DFT results

| Compound | Symmetry | Case | Functional | Remark | Result |
|---|---|---|---|---|---|
| alpha-Al2O3 | R-3c | interstitial Ta | DFT-HSE06 | a lower state may be missing; the guest may have taken a host atom's site; spin-orbit coupling matters here, and is left out; less sure for a partly filled d or f shell; an unsure finite-size correction; the host's gap may be too narrow; this method missed its lab check | (5+/4+) charge transition level below the CBM 4.98 eV |
| interstitial hydrogen in amorphous gallium zinc oxide (Ga:Zn = 1:1) | - | mean over samples | DFT-HSE06 | a learned potential made the glass; not checked against measurements; the RPA puts such levels lower in energy | (+1/-1) CTL below the CBM (minimum-energy site for each charge, hydridic H only at -1) -0.24 eV; CTL (+1/-1) depth from the CBM, most stable site at each charge -0.19 eV |